First-principles data

1. Sc3Zr (I4/mmm): HSE06 volume per atom 24.4 A^3/atom
2. Cs2CdZrO4 (I-4): AK13 average electron effective mass 1.11 m₀
3. Cd2Mg3ZnO6 (P1): HSE06 average electron effective mass 0.30 m₀
4. NbV2N (C2/m): r2SCAN room-temperature resistivity 24.3 μΩ cm
5. tetragonal tungstic oxide (P4/ncc), biaxially strained by +2% in the (001) plane: PBEsol max. Γ phonon freq. (computed cell) 1052 cm⁻¹, E_strained − E_unstrained 4.039 meV per atom, avg. in-plane stress (+ = tension) 3.436 GPa
6. LiCd2InTe2Se2 (Fmm2): PBEsol (remark: doubtful) static dielectric constant 10.7
7. AgNi2Si (I4/mcm): r2SCAN mass density 8.299 g/cm3, average nearest-neighbor distance ⟨dNN⟩ 2.352 Å, unit-cell parameter a 5.260 Å, length of lattice vector c 7.328 Å, mean bond length between the Ag site and its 12 nearest neighbours 2.654 Å
8. YLuV2Se8 (I-4): TM volume per atom 24.3 A^3/atom
9. BeO2 (beryllium peroxide) (Pa-3): LDA bulk modulus 231 GPa
10. Mg3Rh2Ni (Cmmm): AM05 E_f -0.28 eV/atom
11. TiW2Ir (P42/mmc), on the lattice of TiV2Ir: PBEsol mean density of states in a window of roughly ±0.2 eV centred on EF 0.840 states/eV per atom
12. CaF2-type cobalt disilicide, strained +6.75% in shear between [110] and [001]: PBEsol (remark: without LO-TO splitting) highest phonon wavenumber at q = 0 (without LO–TO splitting) 361 cm⁻¹
13. Ca8N2Bi2TeSe (Amm2): MACE-MPA-0 (machine-learned potential) bulk modulus 46 GPa
14. La2YGa (P4/mmm): SCAN+rVV10 (remark: doubtful) mean density of states in a window of roughly ±0.2 eV centred on EF 0.929 states/eV per atom
15. Ti3NbRu4 (P4/mmm): r2SCAN mass density 9.023 g/cm3, average nearest-neighbor distance ⟨dNN⟩ 2.666 Å, unit-cell parameter a 3.083 Å, length of lattice vector c 12.40 Å, mean bond length between the Nb site and its 8 nearest neighbours 2.725 Å
16. Na2AuCoO4 (Cm), +1.5% biaxial strain in the (100) plane, other dimensions held: HSE06 max. Γ phonon freq. (computed cell) 691.0 cm⁻¹, maximum local spin moment 1.744 μ_B, E_strained − E_unstrained 1.964 meV per atom, avg. in-plane stress (+ = tension) 1.413 GPa
17. CaNiC2 (Amm2): PBEsol+DMFT maximum dynamically screened moment of a d shell in the paramagnetic state 0.035 μ_B, highest instantaneous on-site magnetic moment of the d electrons 1.004 μ_B, mass enhancement m*/m 1.140
18. RuGa2 (Fddd): HSE06 computed bandgap 0.59 eV; vs measured: optical gap = 0.85 eV (300 K, direct)
19. TiAuAl (F-43m): r2SCAN average electron effective mass 0.73 m₀
20. GaAl2As2Sb (Pm): MACE-MPA-0 (machine-learned potential) volume per atom 25.2 A^3/atom
21. Sc3Co (P6_3/mmc): r2SCAN volume per atom 19.3 A^3/atom
22. Mo2GeSi3 (Amm2): PBEsol vL (polycrystal) 7.968 km s⁻¹, S-wave velocity of the polycrystalline material 5.043 km s⁻¹, Debye temperature (elastic) 691.0 K
23. NaLiRaSnSe4 (I-4): r2SCAN computed bandgap 2.40 eV
24. Cs2Zn2AsP (C2/m): r²SCAN-L (remark: doubtful: it includes the strain energy of another functional's geometry) E_f -0.52 eV/atom
25. MgCd3S2Se2 (R3m): r2SCAN volume per atom 21.0 A^3/atom
26. CaCu2Sn2 (C2/m), ε_[001] = -1%, uniaxial: HSE06 mean density of states in a window of roughly ±0.2 eV centred on EF 0.285 states/eV per atom
27. ZnAlB4 (P6/mmm): MACE-MPA-0 (machine-learned potential) volume per atom 8.7 A^3/atom
28. Sr3InO (Pm-3m), lattice fixed to that of Ba3InO: BEEF-vdW mean density of states in a window of roughly ±0.2 eV centred on EF 0.811 states/eV per atom
29. Au4ZnGe2 (P4/mmm): PBEsol volume per atom 17.7 A^3/atom
30. CaYAgGa (F-43m): r2SCAN mass density 5.358 g/cm3, average nearest-neighbor distance ⟨dNN⟩ 3.137 Å, unit-cell parameter a 7.244 Å, mean bond length between the Ga site and its 8 nearest neighbours 3.137 Å
31. PbAg2Se2 (P-3m1): r2SCAN E_f -0.33 eV/atom
32. TiSiCSn (R3m): PBEsol (remark: without LO-TO splitting) highest phonon wavenumber at q = 0 (without LO–TO splitting) 859 cm⁻¹